According to r2SCAN+rVV10, CuAlAt4 in I-4 has a ΔE_f of -0.34 eV atom⁻¹.
According to GW (G0W0@r2SCAN), FeF3 in Pm-3m has a calculated bandgap of 5.91 eV.
At the r2SCAN+rVV10 level, orthorhombic Ga3Te3I in Pnma, orthorhombic shows a Pugh's ratio B/G of 1.59, a longitudinal acoustic velocity of 2.53 km/s, a transverse sound velocity of 1.48 km/s, an average sound velocity of 1.64 km/s, a characteristic Debye temperature Θ of 154 K and a κ_L,min of 0.30 W m-1 K-1.
At the r2SCAN+rVV10 level, tetragonal EuSrCs2Sb2 in P-4m2, tetragonal shows an atomic volume of 46.2 A^3/atom.
According to r²SCAN, Cu2GeSe4 in I-42m has an interband part of Im ε(ω) at a photon energy of 0.5 eV of 45, an interband part of Im ε(ω) at a photon energy of 0.75 eV of 20, an interband part of Im ε(ω) at a photon energy of 1 eV of 9.7, an interband part of Im ε(ω) at a photon energy of 1.25 eV of 3.9, an interband part of Im ε(ω) at a photon energy of 1.5 eV of 1.7 and an interband part of Im ε(ω) at a photon energy of 2 eV of 1.8.
At the r2SCAN+U level, tetragonal CoNiCaF6 in P42nm, tetragonal shows an electron density-of-states effective mass of 40 m_0, an effective density of states in the conduction band at 300 K of 6.3e+21 cm⁻³, an energy separation to the next conduction band of the same spin of 0.00 eV, a ΔE from CBM to opposite-spin CBM of 0.22 eV, a m_dh* of 26 m_0 and an effective valence band density of states (300 K) of 3.4e+21 cm⁻³.
At the r2SCAN+U+rVV10 level, cubic VSnCs2Br6 in Fm-3m, cubic shows an abs(m_spin) on V (SOC) of 2.59 μB.
According to r²SCAN, tetragonal HfSiAs in P4/nmm, tetragonal has an average Hf Bader charge of 1.65 e, an average Si Bader charge of -0.60 e and an average As Bader charge of -1.06 e.